DFT results

Formula; Space group; Functional; Result
monoclinic Na2CeScSe4; P2/m, monoclinic; r2SCAN+rVV10; "electron density of states mass 0.81 m_e; effective density of conduction states at 300 K 1.8e+19 per cm³; distance to the next conduction band of its spin 0.10 eV; distance to the conduction bottom of the other spin 0.06 eV; hole mass 41 m_e; hole density of states mass 14 m_e"
monoclinic Ba2Cu2PuSe5; C2/m, monoclinic; r2SCAN+rVV10; "mean Bader charge (Ba) 1.44 e; mean Bader charge (Cu) 0.36 e; mean Bader charge (Pu) 1.75 e; mean Bader charge (Se) -1.07 e"